First-principles data

| Compound | System | Theory | Remark | Adsorption energy E_ads before reaction (negative = exothermic) [eV] | ΔE (separated reactants → product) [eV] |
|---|---|---|---|---|---|
| α-cristobalite SiO₂(101) at a single-silanol coverage of 4.9 groups/nm² | etch step (*O)2GeF2 + H2O(g) → (*O)GeF2(OH) + *OH (H2O breaking the Ge-O back bond; once the site has reacted with 1 HF; Ge in place of the reacting Si atom), in-plane cell area of 1.63 nm² | HSE06-D3(BJ)//r2SCAN+rVV10 with a ωB97M-V cluster correction | not checked against measurements | -0.47 | -0.03 |